{"formula": "Ba3Pd2", "sg": "Pnnm, no. 58", "case": "(120) face", "xc": "r2SCAN meta-GGA", "specific surface energy [J/m²]": 0.36}
{"formula": "Y2MgNiO6", "sg": "P2_1/c, no. 14", "case": "(112) face, spin-restricted", "xc": "r2SCAN meta-GGA", "specific surface energy [J/m²]": 1.56}
{"formula": "La5Ge3", "sg": "C2/m, no. 12", "case": "(110) face", "xc": "r2SCAN meta-GGA", "specific surface energy [J/m²]": 0.89}
{"formula": "La8RuTa7O31N", "sg": "P1, no. 1", "case": "(011) face", "xc": "r2SCAN meta-GGA", "specific surface energy [J/m²]": 1.19}
{"formula": "ScTi2Tc4", "sg": "R-3m, no. 166", "case": "(02-21) face", "xc": "r2SCAN meta-GGA", "specific surface energy [J/m²]": 2.76}
{"formula": "Pd9Pt2Ge2Te4", "sg": "Fmm2", "case": "(100) surface", "xc": "r2SCAN meta-GGA", "specific surface energy [J/m²]": 0.13}
{"formula": "Sc2S3", "sg": "P2_1/m, no. 11", "case": "(001) face", "xc": "r2SCAN+rVV10", "specific surface energy [J/m²]": 0.18}
{"formula": "Gd3NSe3", "sg": "Pnma, no. 62", "case": "(101) face", "xc": "r2SCAN+rVV10", "specific surface energy [J/m²]": 0.69}